HSE06 gives the orthorhombic AsRu₅Ta₂ (100) surface in Pbam (10.8 Å slab) (remark: doubtful: it includes the strain energy of another functional's geometry) a specific surface energy of 2.87 J/m^2.